Simulation summary

PBE run on Pb₂ZrTiO₆ (PZT 50/50) (space group #160), -2% uniaxial strain along [0001] finished: calculated band gap = 2.61 eV
PET-OMat-S (machine-learned potential) run on Mg₃ZnSn₂O₈ (space group #166), +0.8% uniaxial strain along [0001] finished: energy relative to the unstrained cell = 0.493 meV/atom, uniaxial stress, positive in tension = 1.756 GPa